Calculated properties

According to r²SCAN, BC3K2N3 in Fdd2 has an absolute value of eQV_zz/h at the boron nucleus of 0.828 MHz and a highest-frequency B NQR line of 0.414 MHz. At the r²SCAN level, Ge4LaSr in I-4m2 shows an absolute value of eQV_zz/h at the lanthanum nucleus of 13.4 MHz and a highest-frequency La NQR line of 2.86 MHz. According to r²SCAN, Ba2CuO6W in I4/mmm has an absolute value of eQV_zz/h at the copper nucleus of 85.3 MHz, a highest-frequency Cu NQR line of 42.7 MHz, a principal component of the electric field gradient at the tungsten site of -16.7 ×10²¹ V/m² and an asymmetry parameter η of the W EFG tensor of 0.02. At the r²SCAN level, InNbSb in Fddd shows an absolute value of eQV_zz/h at the indium nucleus of 527 MHz, a highest-frequency In NQR line of 84.6 MHz, a principal component of the electric field gradient at the antimony site of -16.6 ×10²¹ V/m², an asymmetry parameter η of the Sb EFG tensor of 0.97, an absolute value of eQV_zz/h at the antimony nucleus of 217 MHz and a highest-frequency Sb NQR line of 57.8 MHz. At the r²SCAN+U level, MnInO3 in P63/mmc shows an absolute value of eQV_zz/h at the indium nucleus of 191 MHz and a highest-frequency In NQR line of 31.8 MHz. According to r²SCAN+rVV10, Ba2PdZn in R3m has an absolute value of eQV_zz/h at the zinc nucleus of 21.8 MHz and a highest-frequency Zn NQR line of 6.55 MHz. According to r²SCAN, CuInTiS3 in P21/m has an absolute value of eQV_zz/h at the indium nucleus of 64.0 MHz, a highest-frequency In NQR line of 10.3 MHz, a principal component of the electric field gradient at the titanium site of -2.87 ×10²¹ V/m², an asymmetry parameter η of the Ti EFG tensor of 0.23, an absolute value of eQV_zz/h at the titanium nucleus of 17.1 MHz and a highest-frequency Ti NQR line of 3.65 MHz. At the r²SCAN level, LaCuAuSi2 in I-4m2 shows an absolute value of eQV_zz/h at the copper nucleus of 7.86 MHz, a highest-frequency Cu NQR line of 3.93 MHz, a principal component of the electric field gradient at the silicon site of 1.42 ×10²¹ V/m² and an asymmetry parameter η of the Si EFG tensor of 0.79. According to r²SCAN, As2Pd6Sb in C2/m has an absolute value of eQV_zz/h at the arsenic nucleus of 42.6 MHz and a highest-frequency As NQR line of 24.0 MHz. According to r²SCAN+rVV10, I3Zr in P63/mcm has an absolute value of eQV_zz/h at the iodine nucleus of 277 MHz and a highest-frequency I NQR line of 74.4 MHz. According to r²SCAN, F2ORu in P21/c has an absolute value of eQV_zz/h at the oxygen nucleus of 4.00 MHz and a highest-frequency O NQR line of 1.14 MHz. At the r²SCAN level, EuGe2LaO7 in C2 shows an absolute value of eQV_zz/h at the germanium nucleus of 31.6 MHz and a highest-frequency Ge NQR line of 5.24 MHz. According to r²SCAN, Ge2NdPd2 in I4/mmm has an absolute value of eQV_zz/h at the germanium nucleus of 27.9 MHz and a highest-frequency Ge NQR line of 4.65 MHz. According to r²SCAN, KZn(BH4)3 in R3 has an absolute value of eQV_zz/h at the zinc nucleus of 23.0 MHz, a highest-frequency Zn NQR line of 6.90 MHz, a principal component of the electric field gradient at the boron site of -1.03 ×10²¹ V/m², an asymmetry parameter η of the B EFG tensor of 0.17, an absolute value of eQV_zz/h at the boron nucleus of 1.01 MHz and a highest-frequency B NQR line of 0.506 MHz. According to r²SCAN, As2LaO2Pd2Pu in P4mm has an absolute value of eQV_zz/h at the oxygen nucleus of 0.914 MHz and a highest-frequency O NQR line of 0.254 MHz. According to r²SCAN, CoNSr in Pnma has an absolute value of eQV_zz/h at the cobalt nucleus of 53.7 MHz, a highest-frequency Co NQR line of 11.5 MHz, a principal component of the electric field gradient at the nitrogen site of -0.96 ×10²¹ V/m², an asymmetry parameter η of the N EFG tensor of 0.89, an absolute value of eQV_zz/h at the nitrogen nucleus of 0.474 MHz and a highest-frequency N NQR line of 0.461 MHz.